DFT results

low-density amorphous InGaZnO4 (5.53 g/cm³), Ga atom (bonded to 4 O; 3.16 Å from the defect) at an O vacancy holding one H (charge +1; as H on metal; the missing O was bonded to 2 In, 1 Ga and 1 Zn; nearest metals Ga at 1.7 Å, Zn at 2.0 Å, In at 2.6 Å, In at 2.9 Å and Ga at 3.2 Å)
functional: DFT-r2SCAN
remark: not checked against measurements; a learned potential made the glass; without the cell's charged background, about 0.2 eV higher per unit of positive charge; with the core hole its sign may differ
Ga 1s binding energy shift in the initial-state approximation, relative to the Ga mean in the pristine film: 0.44 eV
initial-state Ga 1s core-level binding energy shift relative to the same atom in the defect-free structure: 0.11 eV